DFT results

crystal	space group	theory	result	experiment
RaBaReO4	I4mm	r2SCAN meta-GGA	maximum local magnetic moment 1.24 μ_B; volume magnetization μ_0M 0.00 T; energy advantage of parallel spin alignment over the best alternative arrangement -500 meV per magnetic atom	-
cubic GdScIr₄ intermetallic	F-43m, cubic	PBEsol, at 300 K with vibrations	finite-temperature volume V at 300 K (DFT-PBEsol, vibrations included) 17.17 A^3/atom	-
tetragonal CuO (copper oxide)	P4₂/mmc, tetragonal	DFT (PBE)	density 5.90 g cm⁻³; formation energy with respect to competing phases -72 meV/atom; cohesive energy 3.89 eV/atom; electronic density of states at the Fermi level N(E_F) 0.55 per eV per atom	CuO (C2/c): density = 6.4 g/cm³ (293 to 298 K), cohesive energy = 741 kJ/mol (heats of formation)
monoclinic EuI₂	-	r2SCAN+rVV10	density 5.64 g cm⁻³; formation energy with respect to competing phases -251 meV/atom; cohesive energy 3.62 eV/atom	density = 5.5 g/cm³ (monoclinic, 298 K)